Calculated properties

Task: estimate the HISS result for a two-dimensional crystal of Mg2Al2S2Se3 (P-3m1) (1 layer).
Answer: ionization potential 5.59 eV

Q: What does OFR2 give for the (110) surface of HfTi4C5 (I4/mmm) (8.7 Å film) (remark: doubtful: it includes the strain energy of another functional's geometry)?
A: The surface formation energy is 1.80 J m⁻².

Task: estimate the BEEF-vdW result for Sc5As4Se(0 1 0) surface (Immm) (8.1 Å film).
Answer: D(E) averaged from about 0.2 eV below to about 0.2 eV above EF 0.282 states/eV per atom

Q: What does GGA-PBEsol give for a neutral Hf vacancy defect (Vac(Hf)) (site 3 of 3) in ordered Hf1.5Zr0.5CN (R3m) (32-atom cell)?
A: The D(E) averaged from about 0.4 eV below to about 0.4 eV above EF is 0.177 states/eV per atom.

Q: What does GGA-PBEsol give for the (010) surface of Sc2Pt4AlGe (Amm2) (8.8 Å film)?
A: The calculated band gap is 0.00 eV.

Q: What does MACE-MPA-0 (machine-learned potential) give for Ag substituting for Ru in YRuGa5 (P4/mmm) (1 in 4)?
A: The substitutional energy is 1.40 eV.

Task: estimate the PET-OMat-S (machine-learned potential) result for Ga substituting for In (Ga(In)) in La2Pt2In (P4/mbm) (1 in 6).
Answer: substitutional energy 0.24 eV

Q: What does PBEsol+DMFT give for NbCo2(10-10) surface (P63/mmc) (4.1 Å film)?
A: The maximum long-time d-shell magnetic moment in the paramagnetic phase is 0.480 μB, the max. d-shell μ_inst is 1.771 μB and the effective mass enhancement is 1.602.

Q: What does SevenNet-l3i5 (machine-learned potential) give for a neutral Fe-on-Ni antisite (Fe(Ni)) in Zr2Fe3Ni (R-3m) (24-atom cell, from the pure elements) (remark: not the ground state)?
A: The defect formation enthalpy ΔHf is -0.07 eV.

Q: What does GGA-PBEsol give for InSnI3 (R-3)?
A: The formation energy per atom is -0.64 eV/atom.

Q: What does GGA-PBEsol give for CaAuAl (P-62m)?
A: The D(E) averaged from about 0.2 eV below to about 0.2 eV above EF is 0.544 states/eV per atom, the modulus of rigidity (Hill average) is 33.65 GPa, the isotropic Young's modulus in the Voigt–Reuss–Hill (VRH) scheme is 87.54 GPa, the elastic stiffness constant C11 is 107.5 GPa, the elastic stiffness constant C12 is 51.80 GPa and the elastic stiffness constant C13 is 54.99 GPa.

Task: estimate the r2SCAN meta-GGA result for La2Rh (R-3m).
Answer: lattice parameter a 4.252 Å, c-axis lattice parameter 18.46 Å, crystallographic density Dx 6.562 g/cm³, average distance from each atom to its closest neighbor 2.874 Å and closest atom–atom distance 2.874 Å

Q: What does GGA-PBEsol give for Fe2Co(11-20) surface (P-6m2) (6.1 Å film) (remark: doubtful)?
A: The calculated band gap is 0.00 eV.

Q: What does r2SCAN meta-GGA give for As substituting for P (As(P)) (site 3 of 4) in ordered In0.75Ga0.25P (Pm) (1 in 16)?
A: The lattice parameter a is 6.736 Å, the b is 4.088 Å, the c-axis lattice parameter is 7.107 Å, the ⟨dNN⟩ (dopant site, 4-fold coordination) is 2.594 Å and the volume change per atom is 0.635 %.

Q: What does rev-vdW-DF2 give for ordered Sb2Se0.5STe1.5 (Cm)?
A: The harmonic mean of the directional hole effective masses is 0.399 m₀ and the enthalpy of mixing ΔH_mix from the R3m end members Sb4Se3Te3 and Sb4S3Te3 is -2.142 meV/atom.

Task: estimate the HSE06 hybrid DFT result for Mg5In2Ga(1 0 0) surface (I4/mmm) (11.1 Å film) (remark: doubtful).
Answer: D(E) averaged from about 0.2 eV below to about 0.2 eV above EF 0.375 states/eV per atom

Task: estimate the HSE06 hybrid DFT result for Pt2Ni5(1 0 0) surface (C2/m) (11.9 Å film) (remark: doubtful: it includes the strain energy of another functional's geometry).
Answer: surface formation energy 1.82 J m⁻²

Q: What does HSE06 hybrid DFT give for Na substituting for Nb (Na(Nb)) (site 2 of 2) in monoclinic niobium ditelluride (C2/m) (1 in 9)?
A: The substitutional energy is 2.12 eV.

Task: estimate the HSE06 hybrid DFT result for a neutral Nb vacancy (site 1 of 2) in ZrNb3N4 (P-6m2) (32-atom cell, from the pure elements) (remark: doubtful: it includes the strain energy of another functional's geometry).
Answer: defect formation enthalpy ΔHf 3.54 eV

Task: estimate the HSE06 hybrid DFT result for a (001) surface slab of YAuSi (about 12 Å thick (on the ordered crystal's own axes)).
Answer: calculated band gap 0.00 eV

Q: What does r2SCAN meta-GGA give for Ca2YAu2AgIn3 (Amm2)?
A: The volume is 23.4 Å3/atom.

Q: What does HSE06 hybrid DFT give for Nb2TaVGe4Sb4 (I4mm)?
A: The D(E) averaged from about 0.4 eV below to about 0.4 eV above EF is 0.180 states/eV per atom.

Q: What does GGA-PBEsol give for MAX-phase V2CGe(11-20) surface (4.5 Å film)?
A: The vacuum work function is 4.23 eV.

Task: estimate the OFR2 result for a neutral Nb vacancy defect (Vac(Nb)) in Ti3Nb2Al2 (R-3m) (28-atom cell).
Answer: D(E) averaged from about 0.4 eV below to about 0.4 eV above EF 1.018 states/eV per atom

Task: estimate the PBEsol+D3(BJ) result for the (1 1 0) facet of strontium hexaboride (SrB6) (Pm-3m) (5.9 Å film) (remark: doubtful).
Answer: vacuum work function 4.83 eV
In the lab, SrB6 (Pm-3m) shows a work function of 2.67 eV (thermionic emitter).

Q: What does BEEF-vdW give for Au substituting for Pt (Au(Pt)) in SrPt4Ge12 (Im-3) (12.5% Au)?
A: The D(E) averaged from about 0.4 eV below to about 0.4 eV above EF is 0.494 states/eV per atom.

Q: What does GGA-PBEsol give for KBiSe2 (R3m)?
A: The frequency of the lowest Γ-point optical mode (negative values denote imaginary frequencies) is 67.55 cm⁻¹.

Q: What does r2SCAN meta-GGA give for Ni substituting for Al (Ni(Al)) in zinc-blende aluminium phosphide (1 in 27)?
A: The total magnetization of the cell is 3 μB and the maximum spin magnetic moment on a single atom is 1.334 μB.

Task: estimate the r2SCAN meta-GGA result for Sc3MnAl3Si2(10-10) surface (P-62m) (5.7 Å film) (remark: not the ground state).
Answer: D(E) averaged from about 0.2 eV below to about 0.2 eV above EF 0.470 states/eV per atom, spin polarization near the Fermi level -30.60 % and maximum spin magnetic moment on a single atom 3.203 μB

Task: estimate the WC result for Mn substituting for Pt (Mn(Pt)) (site 1 of 2) in Ba6Pt2PdAu (R3) (1 in 6) (remark: doubtful: it includes the strain energy of another functional's geometry).
Answer: substitutional energy 3.69 eV

Task: estimate the HSE06 hybrid DFT result for Sr4Au6AlGa (Fmm2).
Answer: formation energy per atom -0.65 eV/atom

Q: What does HISS give for S substituting for N (S(N)) in Ti3Zn3N (Fd-3m) (1 in 4)?
A: The D(E) averaged from about 0.4 eV below to about 0.4 eV above EF is 0.469 states/eV per atom.